rock-salt InN / TASK / computed excess of the least direct gap over the band gap in TASK: 0.86 eV
rhombohedral HfGeSe3 in #160 / TASK / computed excess of the least direct gap over the band gap in TASK: 1.00 eV
GeSiC2 in P-4m2 / TASK / computed excess of the least direct gap over the band gap in TASK: 0.39 eV
monoclinic CdZnP4 in #7 / TASK / computed excess of the least direct gap over the band gap in TASK: 0.24 eV
hexagonal RbBaTiTaO6 in #194 / TASK / computed excess of the least direct gap over the band gap in TASK: 0.00 eV
InSe3 in P1 / TASK / computed excess of the least direct gap over the band gap in TASK: 0.08 eV
tetragonal Cs2AgGaBr4Cl2 in #139 / TASK / computed excess of the least direct gap over the band gap in TASK: 0.00 eV
NaCa2Lu2AsSe2S2 in C2/m / TASK / computed excess of the least direct gap over the band gap in TASK: 0.26 eV
HgTiO3 in R-3 / TASK / computed excess of the least direct gap over the band gap in TASK: 0.04 eV
hexagonal Mg2ZnBN3 in #194 / TASK / computed excess of the least direct gap over the band gap in TASK: 0.00 eV
rhombohedral MgSn2WO6 in #146 / TASK / computed excess of the least direct gap over the band gap in TASK: 0.58 eV
BN in F-43m / TASK / computed excess of the least direct gap over the band gap in TASK: 4.91 eV